First-principles data

| Formula | Symmetry | System | Functional | Remark | Result |
|---|---|---|---|---|---|
| zircon (O₄SiZr) | - | Br hopping between interstitial positions, path: the lowest for long-range travel along one line, charge +1 | HSE | not checked against measurements | Em 0.25 eV |
| gas-phase dissociative electron attachment e⁻ + Cr(CO)5(SMe2) → Cr(CO)4(SMe2)⁻ + CO | - | - | ωB97M-V//ωB97X-D3(BJ) | not checked against measurements | minimum energy thermochemically required for the reaction at 0 K 0.30 eV |
| transition state in the aqueous cleavage of the Si-O bond of Si(CH3)2-O in the ring Si(CH3)2O(SiH2O)2 (a cluster model of a low-k organosilicate) by HF with H3O⁺ | - | 3 further explicit waters, etchant at 1 mol/L, its parts already together, direct path with no adduct; at this point: Si-F forms, Si-O breaks and 3 H transfers | ωB97M-V/SMD//B3LYP-D4 | - | Si-O WBO (bond to leaving group) 0.41; IAO atomic charge at the Si centre 1.68 e; IAO atomic charge on the departing O atom -0.96 e; Si-F Wiberg bond order (forming bond) 0.35 |
| unsupported (-111) nanosheet comprising 6 cationic layers of m-ZrO₂ (P21/c) | - | bare, defects per 44 Å²: 1 Mg on Zr and 1 V_O, dopant position: cation layer 2 (surface = 1) | LDA on r2SCAN+rVV10 geometries | not checked against measurements; includes a move of the O vacancy to the surface | Mg solution energy with rocksalt MgO as source and monoclinic ZrO₂ as sink 1.270 eV per Mg; change in the vacuum level difference across the slab relative to the undoped slab (surface closer to the dopants minus surface farther away) -0.61 eV |
| adsorbed Mn monomer on Cu(110) stretched biaxially by 1.5% | - | - | RPBE | not checked against measurements | ΔE_hop, easy direction 0.130 eV; second-lowest directional hopping barrier for surface diffusion 0.998 eV; exchange diffusion barrier with a surface atom 0.145 eV |
| (101)-oriented alpha-cristobalite SiO₂ with 4.9 Q3 Si-OH surface sites per nm² | - | band of the torsion of OH bonded to Mo (mixed with the motion of the slab's own bonds; one mode per cell) at the reacting site after the step O-MoCl4* + H2O → O-MoCl3(OH)* + HCl (earlier: MoCl5 binds at O-H and loses Cl as HCl), 1.6 nm² surface cell | rev-vdW-DF2 | not checked against measurements; the product may have lower forms; less sure, as it couples to atoms that were held | IIR per cell (E ⊥ surface) 65 km/mol |
| gas-phase protolysis Ru(Me-amd)2(CO)2 + HCl → Ru(Me-amd)Cl(CO)2 + HMe-amd | - | HMe-amd: N,N'-dimethylacetamidine, Me-amd: N,N'-dimethylacetamidinate | ωB97X-D3(BJ) | - | length of the new hydrogen–nitrogen bond in the second reaction product 1.00 Å; second-product Mayer bond order for the newly created H–N bond 0.97 |
| amorphous Ga-Zn mixed oxide with a molar Ga-to-Zn ratio of 5:1 | - | O atom (bonded to 3 Ga; 2.64 Å from the defect) at an O vacancy holding one H (charge +1; as H on metal; the missing O was bonded to 3 Ga; nearest metals Ga at 1.7 Å, Ga at 1.8 Å, Ga at 2.6 Å, Ga at 3.3 Å and Ga at 3.4 Å) | HSE06 on r2SCAN geometries | such values missed their lab check; a learned potential made the glass; includes a lasting rearrangement of the glass | C_Q(¹⁷O) 3.02 MHz |
| 4H-CSi | - | Mg-Be pair (MgSi–BeSi), hexagonal–hexagonal Si site pair, spin magnetic moment 2 μB at charge 0 and 1 μB at charge -1, in a higher-lying local minimum at charge -1 | r2SCAN + one-dimensional multiphonon theory with HSE06 coupling | the spin is unsure; from an extrapolated curve; near or past the s-wave limit, so it only shows fast capture; such values missed their lab check badly, and real capture can be far faster | hole capture cross-section σp at 300 K via direct multiphonon emission, defect charge q = -1 before capture 3.3e-14 cm² |
| the gas-phase protolysis SiI2(CH3)2 + HI → SiI3CH3 + CH4 | - | - | transition-state theory with Eckart tunneling on ωB97M-V//ωB97X-D3(BJ) | this method missed its lab check on rates | log10 of the reaction efficiency k/k_coll at 100 °C in the high-pressure limit -30.9; log10 of the reaction efficiency k/k_coll at 200 °C in the high-pressure limit -25.3; log10 of the reaction efficiency k/k_coll at 300 °C in the high-pressure limit -21.6; log10 of the reaction efficiency k/k_coll at 400 °C in the high-pressure limit -19.0 |
| vapor-phase ligand metathesis of SnCl₂ with SiH₂I₂ giving SnClI and SiH₂ClI | - | - | ωB97M-V//ωB97X-D3(BJ) | not checked against measurements | H(products) − H(reactants) at 298 K -25.7 kJ mol⁻¹; Gibbs free energy of reaction at 100 °C and 1 bar -29.9 kJ mol⁻¹; Gibbs free energy of reaction at 200 °C and 1 bar -31.0 kJ mol⁻¹; Gibbs free energy of reaction at 300 °C and 1 bar -32.2 kJ mol⁻¹; Gibbs free energy of reaction at 400 °C and 1 bar -33.3 kJ mol⁻¹ |
| AlSb | F-43m | copper interstitial at an intrinsic-type stacking fault with (111) fault plane, +1 charge state, referenced to its preferred bulk site on the energetically favored side of the polar fault | r2SCAN (VASP) | not checked against measurements; uncertain by about 0.005 eV from the potential step across the fault | segregation energy at a site with 3 aluminum and 3 antimony neighbours, 0.0 Å from the fault centre -0.074 eV; site energy at 1.8 Å from the fault center toward the anion face, next to 3 Al and 3 Sb -0.056 eV; site energy at 1.8 Å from the fault center toward the cation face, next to 3 Al and 3 Sb -0.061 eV; site energy at 3.6 Å from the fault center toward the cation face, next to 3 Sb and 3 Al -0.042 eV; site energy at 3.6 Å from the fault center toward the anion face, next to 3 Al and 3 Sb -0.014 eV; site energy at 5.4 Å from the fault center toward the cation face, next to 3 Al and 3 Sb -0.015 eV |